Calculated properties

Mn at the Σ9 (221)[1-10] symmetric tilt grain boundary in fcc Ir, 1.13 solute atoms per nm² by DFT (PBEsol) (remark: the same calculation in r2SCAN missed its lab check) → minimum segregation energy over all sites, relative to the most stable bulk Ir site (negative if bound) -0.07 eV